TiWN2 in P-6m2, pressure: 4 GPa / DFT (PBEsol) / average Fermi velocity: 2.534 10⁵ m/s
CPb3 in P-4m2 / DFT (PBE) (remark: doubtful) / average Fermi velocity: 5.635 10⁵ m/s
IrCu2 in P-3m1, biaxial ε_∥ = -3%, (0001) plane / DFT (PBE) (remark: doubtful) / average Fermi velocity: 5.032 10⁵ m/s
As in Pm-3m / DFT (LDA) / average Fermi velocity: 16.33 10⁵ m/s
NiCu2 in I4/mmm, biaxially strained by +1.6% in the (001) plane, cell otherwise fixed / DFT (PBE) / average Fermi velocity: 4.291 10⁵ m/s / strain-induced change in total energy: 5.562 meV per atom / direction-averaged in-plane stress σ_ip (positive for tension): 4.849 GPa
Fe3Al in Pm-3m, pressure: 12 GPa / DFT (PBEsol) / average Fermi velocity: 2.841 10⁵ m/s / max. atomic spin moment m_s: 2.236 μ_B / ΔH relative to Fm-3m: 30.89 meV per atom; vs experiment: Fe3Al (Fm-3m) at ambient pressure: ordered moment 1.46 μB (for Fe, Fe II site, average)
W in Im-3m / rSCAN / average Fermi velocity: 8.371 10⁵ m/s
Co2PBr in P-6m2, biaxial ε_∥ = -1%, (0001) plane / DFT (r2SCAN) / average Fermi velocity: 2.176 10⁵ m/s / strain-induced change in total energy: 2.418 meV per atom / direction-averaged in-plane stress σ_ip (positive for tension): -2.635 GPa
TiNbCSn in P3m1, pressure: 0.5 GPa / DFT (PBE) / average Fermi velocity: 2.620 10⁵ m/s
MgRuP2 in R3m / rSCAN / average Fermi velocity: 3.585 10⁵ m/s
L12 ScAl3 / DFT (PBEsol) (remark: doubtful) / average Fermi velocity: 7.421 10⁵ m/s
CuZr in Cmcm / AM05 (remark: doubtful) / average Fermi velocity: 2.466 10⁵ m/s
Ru3Ir in Pmm2, biaxial ε_∥ = +1.5%, (001) plane / revTPSS (remark: doubtful) / average Fermi velocity: 5.157 10⁵ m/s
CuInSn in I4mm / DFT (PBE) (remark: doubtful) / average Fermi velocity: 10.30 10⁵ m/s
β1-Ni3Si / revTPSS / average Fermi velocity: 1.690 10⁵ m/s
AgAsO2 in P4mm, cell parameters taken from AgSbO2 / PBE+D3(BJ) / average Fermi velocity: 2.268 10⁵ m/s